HfVNi2Ge4 (P4mm), on the lattice of HfTiNi2Ge4
functional: HSE06
spin polarisation near the Fermi level: 18.07 %
maximum atom-resolved spin moment: 1.962 μ_B